Calculated properties

SiH$_{2}$Cl$_{2}$ adsorbed on a freestanding graphene sheet (non-dissociative adsorption, θ = 0.77 nm⁻²) was studied in r²SCAN+rVV10, where its shortest nonbonded distance from Cl of the adsorbed species to C of the substrate surface equals 3.56 Å, its maximum adsorption-induced Si–Cl bond length change equals 0.002 Å and its maximum adsorption-induced Si–H bond length change equals 0.000 Å.